fluorinated β-Ga2O3 (010) surface with an F coverage of 11.6 nm⁻², reaction Ga(HCOO)* + 2 F* → Ga vacancy + GaF2(HCOO)(g) at a top Ga atom (originally bonded to 3 F and 2 O), surface area of 1.37 nm² per cell; r2SCAN+rVV10 (remark: not checked against measurements; the surface is metastable, as it has a lower form); energy cost of releasing the etch product from the surface into the gas phase 5.56 eV
gaseous Hf(OMe)⁺, singlet, cation of: methoxohafnium; ωB97X-D3(BJ); Hf–O distance 1.794 Å
Hf0.5Zr0.5O2:Ga,F (Pbcn, Ga cation fraction 6.25%, F anion fraction 3.12%), stress-free, Hf15Zr15Ga2O62F2 SQS supercell, one configuration; r2SCAN+rVV10 (remark: not checked against measurements); smallest pseudocubic lattice constant 4.939 Å; intermediate edge length of the pseudocubic cell 5.181 Å; largest of the three pseudocubic cell lengths 5.663 Å
initially bare (110)-oriented rutile SnO2 after replacement of 7.0 × 10¹⁴ O atoms/cm² with 2 Cl per atom removed, surface area of 1.29 nm² per cell; rev-vdW-DF2//r2SCAN+rVV10 (remark: a rebuilt layer, which a real surface needn't reach; sensitive to the slab's thickness); ΔV_vac relative to the unmodified surface, referenced to the bulk-like potential in the slab interior 0.39 eV
zinc-blende gallium arsenide, Mo_{Ga}, defect conc. 1E20/cm3, q = +1, 2 unpaired e⁻, excl. free-carrier scattering; HSE06 (partly with r2SCAN force constants) + T-matrix and Boltzmann transport (remark: the same calculation in r2SCAN missed its lab check on dopants that give free carriers; the defect's scattering is probably a little low; leaves out scattering by the defect's spin or reorientation; from a small supercell, whose images affect the defect strongly); mean phonon-defect scattering rate at 0.5 THz (force-constant perturbation only) 0.019 ns⁻¹; mean phonon-defect scattering rate at 1 THz (force-constant perturbation only) 0.38 ns⁻¹; mean phonon-defect scattering rate at 1.5 THz (force-constant perturbation only) 2.7 ns⁻¹; mean phonon-defect scattering rate at 2 THz (force-constant perturbation only) 17 ns⁻¹; mean phonon-defect scattering rate at 3 THz (force-constant perturbation only) 28 ns⁻¹; mean phonon-defect scattering rate at 4 THz (force-constant perturbation only) 3.8 ns⁻¹
Nb (Im-3m), Ge migration by the vacancy mechanism, path: the lowest for long-range travel, on Nb's site, paired with a vacancy of Nb; r2SCAN (remark: an unconfirmed saddle; the same calculation in PBEsol missed its lab check); lowest eigenvalue of the saddle-point elastic dipole tensor relative to the orientation-averaged ground state (positive for lattice expansion) 0.4 eV; second-largest eigenvalue of the migration dipole tensor P_sad − ⟨Pgs⟩, ground state averaged over its orientations, positive sign for dilation 3.1 eV; maximum eigenvalue of the elastic dipole difference P_saddle − ⟨Pgs⟩, with ⟨ ⟩ the average over orientations (positive = expansive) 3.1 eV
gas-phase dissociation MoCl4(OiPr)⁺ → MoCl4⁺ + OiPr; ωB97M-V//ωB97X-D3(BJ) (remark: not checked against measurements; far from the other functionals; the ion is at best metastable); fragmentation energy at 0 K 2.58 eV
non-crystalline SiO2 with 4.1 surface OH groups per square nanometer, reaction [CH3O3S]* + Ru(tmm)(CO)3 → [CH3O3S]Ru(tmm)(CO)2* + CO (Ru(tmm)(CO)3 = tricarbonyl(trimethylenemethane)ruthenium) at a full inhibitor layer of methanesulfonic acid (bound by MeSO3H + OH* → CH3SO3* + H2O; 3.4 per nm²), surface cell area 1.45 nm², p = 10 Pa; transition-state theory on rev-vdW-DF2//r2SCAN+rVV10 (remark: not checked against measurements; from a constrained structure, not a true saddle; one patch of a glass that a learned potential made; the slab has a lower form; with estimated vibrations); activation energy for reaction out of the adsorbed state from the Arrhenius equation at 250 °C 2.32 eV; log10(k/s⁻¹) from the adsorbed state at 250 °C -10.4; log10 kr (reverse reaction, kr in s⁻¹) at 250 °C 8.8; log10 of the reactive sticking probability at 250 °C -23.9
indium bismuthide (P4/nmm, No. 129), at the r2SCAN equilibrium geometry; PBEsol + Boltzmann transport with a constant relaxation time (remark: the same calculation in r2SCAN missed its lab check on Hall coefficients for a constant mean free path; without dispersion, so weakly bound layers or chains may lie too far apart; the mean Hall coefficient's sign depends on the scattering that is assumed); weak-field ordinary Hall coefficient at 295 K with the magnetic field along the a axis -4.43 ×10⁻¹⁰ m³/C; ordinary part of the weak-field Hall coefficient at 295 K for H//c (RH < 0 if electron-like) 2.76 ×10⁻¹⁰ m³/C; ordinary Hall effect (OHE) coefficient averaged over orientations at 295 K (weak field, negative for electrons) -2.04 ×10⁻¹⁰ m³/C
bare alpha-Al2O3 (0001), surface Al atom (bonded to 3 O, and to Cl of the adsorbate; 0.3 Å above the adsorbate-free surface's top heavy atom) beside intact adsorbed MoOCl4, coverage 0.73 × 10¹⁴ cm⁻²; r2SCAN ΔSCF on r2SCAN+rVV10 geometries (remark: its lab check passed, but had no case like this; partly dissociated, with a bond stretched by over 18%; its calibration, in a metal, may not carry over; a bond of the surface opens); Al 2p3/2 XPS binding energy referred to the vacuum level of the surface before adsorption and calibrated to a single measured peak 78.75 eV
vitreous AlN, one N2 molecule, static geometry at the minimum-energy site of one simulation cell, centre 1.93 Å from the closest atom of the guest-free glass, closest contact N···Al = 2.11 Å; r2SCAN+rVV10 (remark: a learned potential made the glass; bonds of the glass change; for the intact gas, which may also react with the glass; the gas is partly an ion, which semilocal DFT favours); total Bader charge of the molecule -0.40 e; separation of the bonded atoms in the molecule 1.122 Å; largest single-atom displacement of the glass network 0.69 Å; host strain energy 0.33 eV
a-In-Zn-O (cation ratio In:Zn = 1:3), O atom (bonded to 2 In and 2 Zn; 3.23 Å from the defect) at interstitial H (charge -1; as a hydroxyl; nearest metals Zn at 2.4 Å, Zn at 2.4 Å, In at 2.5 Å, In at 2.6 Å and Zn at 3.4 Å); HSE06 on r2SCAN geometries (remark: such values missed their lab check; a learned potential made the glass; it may ionize in a larger cell; metals trap two of the electrons, and in HSE06 such forms are almost never as stable as charge +1); ¹⁷O quadrupolar coupling constant C_Q -1.49 MHz
gaseous ZnH(OMe), name: hydrido(methoxo)zinc; binary-encounter-Bethe (BEB) theory on Hartree-Fock orbitals with an ωB97M-V threshold (remark: not checked against measurements); maximum total electron-impact ionization cross section 7.69 Å²; electron kinetic energy at the ionisation cross-section peak (E_peak) 86 eV
gaseous AlH3(C2H4)⁻, doublet, anion of: (ethylene)trihydridoaluminium; ωB97X-D3(BJ); largest hydrogen–aluminum–hydrogen bond angle 111 deg
H-covered Si(111), reaction PH3(g) + H* → PH2* + H2(g) (exchange with a surface group; the two bonds swap partners) at a surface Si atom, 1.15 nm² cell; transition-state theory on RPBE//r2SCAN+rVV10 (remark: not checked against measurements); base-10 logarithm of the per-site rate (s⁻¹, per free site) of barrier crossing from the gas at 1 Torr and 400 °C -14.3; base-10 logarithm of the per-site rate (s⁻¹, per free site) of barrier crossing from the gas at 1 Torr and 600 °C -10.3; base-10 logarithm of the per-site rate (s⁻¹, per free site) of barrier crossing from the gas at 1 Torr and 800 °C -7.7; base-10 logarithm of the per-site rate (s⁻¹, per free site) of barrier crossing from the gas at 1 Torr and 1000 °C -5.9
β-ZrF4(100) with one added ZrF4 unit, reaction Zr(NH3)* + 4 F* → ZrF4(NH3)(g) at the added Zr atom (originally bonded to 6 F), surface area of 1.54 nm² per cell; ωB97M-V//r2SCAN+rVV10 (remark: not checked against measurements); energy cost of releasing the etch product from the surface into the gas phase 2.56 eV